Task: estimate the r2SCAN meta-GGA result for antifluorite Mg2Ge [Fm-3m].
Answer: mean atomic volume 21.5 Å^3/atom

Task: estimate the r2SCAN meta-GGA result for Ca4BiO3 [P63/mmc].
Answer: lowest plasma energy Ep over electric-field directions 0.91 eV, intermediate-to-maximum principal plasma frequency ratio 1, solar absorptance of a flat surface 52 %, daylight transmittance at a film thickness of 10 nm 71 %, −ε1/ε2 at 633 nm 0.14 and spectral reflectance at 633 nm 39 %

Task: estimate the HSE06 hybrid DFT result for Pb3As4O9 [R3].
Answer: calculated Eg^dir 3.94 eV and ρ_calc 4.95 g/cc

Task: estimate the r2SCAN meta-GGA result for Be2Ir(001) [I4/mmm].
Answer: WF 3.91 eV

Q: What does r2SCAN meta-GGA give for TiSn [P63/mmc]?
A: The magnetization M is 0.00 μB per atom.

Task: estimate the Boltzmann equation in r2SCAN, with Sn's mass set to 28 result for SnSi2N2 [Cmc2_1] (temperature: 300, mass of: Sn, mass: 28.0).
Answer: orientation-averaged phonon thermal conductivity at 300 K from the Boltzmann transport equation using r²SCAN and a modified mass for one element 72.48 W m-1 K-1, phonon thermal conductivity κph in the highest-κ direction at 300 K, from the Boltzmann equation with r2SCAN and a modified mass for one element 91.27 W m-1 K-1, lattice thermal conductivity along the least conductive direction at 300 K (BTE, r2SCAN, one element's atomic mass modified) 52.62 W m-1 K-1, κ_lat anisotropy ratio (max/min) at 300 K from the r2SCAN phonon BTE with mass substitution on a single element 1.73, direction-averaged κL at 300 K without isotope scattering (r2SCAN phonon BTE, modified atomic mass for one element) 75.25 W m-1 K-1 and mean fractional linewidth ⟨Γ/ω⟩ at T = 300 K from the phonon BTE (r2SCAN, one element assigned a different mass) 0.32 %

Task: estimate the perturbation theory (r2SCAN) result for Ag3CuSi2Te6 [P1] (temperature: 300, bands: hse06, carriers: holes, doping: 19).
Answer: electronic relative permittivity εel provided to AMSET 11.9

Task: estimate the r2SCAN meta-GGA result for Au4Pt(101) [I4/m].
Answer: specific surface energy 1.25 J/m²

Q: What does r2SCAN meta-GGA give for Co3CrO6 [R3] (remark: the magnetic order is undecided)?
A: The largest atomic magnetic moment is 2.30 μ_B, the saturation magnetisation μ_0M_s is 0.40 T and the E(lowest non-FM order) − E(FM) is 2 meV per magnetic atom.

Task: estimate the r2SCAN meta-GGA result for Sc4GeS3 [I4/mmm].
Answer: bulk modulus K 98 GPa

Task: estimate the HSE06 hybrid DFT result for AgLiCl2 [R-3m].
Answer: calculated Eg^dir 4.57 eV

Task: estimate the r2SCAN meta-GGA result for MnNbB4 [P6/mmm].
Answer: formation energy per atom -0.54 eV/atom

Q: What does Boltzmann equation in r2SCAN+U give for Ni3O4 [Cmmm] (remark: without scattering by spins)?
A: The ratio of κph along the most conductive direction to that along the least conductive (300 K, Boltzmann equation, r²SCAN+U) is 2.04, the κ_lat along the lowest-conductivity axis (T = 300 K, BTE, r²SCAN+U) is 17.40 W m-1 K-1 and the average κ_lat (r2SCAN+U, 300 K) is 23.7 W m-1 K-1.

Q: What does Boltzmann equation in PET-MAD, on a structure that the potential relaxed and DFT didn't give for BiLi3O4 [P4_2/mnm] (temperature: 300)?
A: The average fractional linewidth Γ/ω at T = 300 K from the phonon BTE with an ML potential is 12.88 %.

Q: What does r2SCAN meta-GGA give for Mo5Si2As [Fmmm]?
A: The mean atomic volume is 14.5 Å^3/atom.

Q: What does r2SCAN meta-GGA give for Li8Cu3AlSi4 [P-43m]?
A: The mean atomic volume is 12.7 Å^3/atom.

Q: What does r2SCAN meta-GGA give for the (001) surface of ZnAl2SnN4 [Pc] (remark: may be polar)?
A: The specific surface energy is 2.11 J/m².

Task: estimate the r2SCAN meta-GGA result for the (011) surface of BaMnO3 [Pnma].
Answer: IP 4.28 eV

Task: estimate the r2SCAN meta-GGA result for Al4Be [I4/m] (spin-orbit: if heavy).
Answer: electrical resistivity of a square nanowire 8 nm wide at 300 K (r2SCAN, with any SOC correction) 11.1 μΩ cm

Q: What does r2SCAN+rVV10 give for Cu3Rb2Se3 [Cmcm]?
A: The difference in %R between polarizations (λ = 633 nm) is 12 points.

Q: What does HSE06, with r2SCAN's spin-orbit correction give for Ga3GeSbAs2 [Imm2] (wavelength: 850, thickness: 800, diameter: 10, bias: 2.8, gap: HSE06, bands: hse06)?
A: The calculated bandgap of the photodiode absorber is 0.75 eV.

Task: estimate the r2SCANh result for Hf6Al6Ga6ScLa6Ca6SbO48 [R-3].
Answer: formation energy per atom -3.30 eV/atom

Q: What does the Bethe-Salpeter equation for an X-ray absorption spectrum (on r2SCAN's bands) give for CO2 [Pa-3]?
A: The O K-edge XANES first-peak cross section (BSE) is 6.13 Mb.

Task: estimate the r2SCAN meta-GGA result for Ga3Pd5Y2 [Cmc2_1].
Answer: shear elastic modulus 38 GPa and Young's modulus E 104 GPa